{"compound": "α-cristobalite SiO2(101) with 4.9 single silanols per nm²", "system": "band of the Si-O stretch of OH bonded to Si (one mode per cell) at the reacting site after the step O-H* + Hf(OEt)4 → O-Hf(OEt)3* + EtOH, 1.6 nm² cell", "method": "r2SCAN+rVV10", "remark": "such values missed their lab check in r2SCAN+rVV10; the product may have lower forms", "ω_harm [1/cm]": 970, "harmonic frequency with H replaced by D [1/cm]": 967}